DFT results

[r2SCAN meta-GGA] ZrSi2 [Cmcm], Ar interstitial defect (Ar_i), other low-energy position, Ar in place of a host Si pushed off-site, Ar neighbors Zr ×2 and Si ×7, Ar offset 0.66 Å from the nearest regular Si lattice site: lowest of the three local vibrational mode energies of Ar (host atoms fixed) = 22 meV, second-lowest of the three local vibrational mode energies of Ar (host atoms fixed) = 23 meV, highest of the three localised-mode energies of argon (frozen host) = 43 meV